Calculated properties

crystal & space group & case & functional & remark & result \\
\hline
ZrGeTe & P4/nmm & holes & HSE06 + SOC & - & maximum power factor divided by relaxation time at 900 K 0.89 ×10¹⁰ W/(m K² s) \\
rhombohedral Ag$_4$Bi$_3$InS$_8$ & R$\bar{3}$m & free holes & HSE06 + SOC & - & maximum power factor divided by relaxation time at 300 K 30 ×10¹⁰ W/(m K² s); maximum power factor divided by relaxation time at 600 K 70 ×10¹⁰ W/(m K² s); maximum power factor divided by relaxation time at 900 K 110 ×10¹⁰ W/(m K² s) \\
tetragonal AgTe$_2$Tm & - & free holes & HSE06 hybrid DFT & - & maximum power factor divided by relaxation time at 300 K 6.2 ×10¹⁰ W/(m K² s); maximum power factor divided by relaxation time at 600 K 26 ×10¹⁰ W/(m K² s); maximum power factor divided by relaxation time at 900 K 55 ×10¹⁰ W/(m K² s) \\
tetragonal Ag$_4$HfTe$_4$ & I$\bar{4}$2m & free holes & HSE06 + SOC & - & maximum power factor divided by relaxation time at 300 K 6.5 ×10¹⁰ W/(m K² s); maximum power factor divided by relaxation time at 600 K 18 ×10¹⁰ W/(m K² s); maximum power factor divided by relaxation time at 900 K 27 ×10¹⁰ W/(m K² s) \\
SbAsTeSe2 & R3m & electrons & HSE06 + SOC & - & peak τ-scaled power factor σS²/τ at 300 K under the constraint abs(S) ≥ 100 μV K⁻¹ 1.6 ×10¹⁰ W/(m K² s); peak τ-scaled power factor σS²/τ at 600 K under the constraint abs(S) ≥ 100 μV K⁻¹ 14 ×10¹⁰ W/(m K² s) \\
K2ScSi4O10F & I4/m & holes & r²SCAN + SOC & - & maximum power factor divided by relaxation time at 300 K 8.7 ×10¹⁰ W/(m K² s); maximum power factor divided by relaxation time at 600 K 9.8 ×10¹⁰ W/(m K² s); maximum power factor divided by relaxation time at 900 K 9.1 ×10¹⁰ W/(m K² s) \\
CuScOSe & P4/nmm & electrons & r²SCAN + SOC & The undoped crystal's own electrons and holes change the coefficient by 10 μV/K or more up to 10¹⁸ per cm³ at 900 K, and the second set's often at heavier doping and lower temperature too. Those values hang on the gap, and on giving electrons and holes the same relaxation time. r2SCAN usually makes a gap too narrow. HSE06 gives these bands a gap of 2.19 eV & maximum power factor divided by relaxation time at 300 K 32 ×10¹⁰ W/(m K² s); maximum power factor divided by relaxation time at 600 K 60 ×10¹⁰ W/(m K² s); maximum power factor divided by relaxation time at 900 K 77 ×10¹⁰ W/(m K² s) \\
tetragonal Cu$_2$MoTe$_4$ & I$\bar{4}$2m & conduction electrons & r²SCAN + SOC & The undoped crystal's own electrons and holes change the coefficient by 10 μV/K or more up to 10¹⁹ per cm³ at 600 K and up to 10²⁰ at 900 K, and the second set's often at heavier doping and lower temperature too. Those values, of which some even have their sign reversed, hang on the gap, and on giving electrons and holes the same relaxation time. r2SCAN usually makes a gap too narrow. HSE06 gives these bands a gap of 0.71 eV & maximum power factor divided by relaxation time at 300 K 11 ×10¹⁰ W/(m K² s); maximum power factor divided by relaxation time at 600 K 32 ×10¹⁰ W/(m K² s); maximum power factor divided by relaxation time at 900 K 44 ×10¹⁰ W/(m K² s) \\
α-SeSn & - & free holes & r²SCAN + SOC & The undoped crystal's own electrons and holes change the coefficient by 10 μV/K or more up to 10¹⁸ per cm³ at 900 K, and the second set's often at heavier doping and lower temperature too. Those values hang on the gap, and on giving electrons and holes the same relaxation time. r2SCAN usually makes a gap too narrow. HSE06 gives these bands a gap of 1.01 eV & maximum power factor divided by relaxation time at 300 K 11 ×10¹⁰ W/(m K² s); maximum power factor divided by relaxation time at 600 K 28 ×10¹⁰ W/(m K² s); maximum power factor divided by relaxation time at 900 K 44 ×10¹⁰ W/(m K² s) \\
monoclinic AsBa$_3$N & C2/m & free holes & r²SCAN + SOC & - & peak τ-scaled power factor σS²/τ at 300 K under the constraint abs(S) ≥ 100 μV K⁻¹ 2.4 ×10¹⁰ W/(m K² s); peak τ-scaled power factor σS²/τ at 600 K under the constraint abs(S) ≥ 100 μV K⁻¹ 18 ×10¹⁰ W/(m K² s) \\
wurtzite AlP & - & free holes & HSE06 + SOC & - & maximum power factor divided by relaxation time at 300 K 8.7 ×10¹⁰ W/(m K² s); maximum power factor divided by relaxation time at 600 K 29 ×10¹⁰ W/(m K² s); maximum power factor divided by relaxation time at 900 K 56 ×10¹⁰ W/(m K² s) \\
tetragonal BeCN$_2$ & I$\bar{4}$2d & conduction electrons & HSE06 + SOC & - & maximum power factor divided by relaxation time at 300 K 8.3 ×10¹⁰ W/(m K² s); maximum power factor divided by relaxation time at 600 K 28 ×10¹⁰ W/(m K² s); maximum power factor divided by relaxation time at 900 K 44 ×10¹⁰ W/(m K² s) \\